Calculated properties

[SevenNet-l3i5 (machine-learned potential)] Mg4VO5 [I4/m, No. 87] (remark: not the ground state): G_VRH = 84.83 GPa, E_VRH = 210.9 GPa, C11 = 239.0 GPa, C12 = 80.94 GPa, C13 = 86.83 GPa, C33 = 245.4 GPa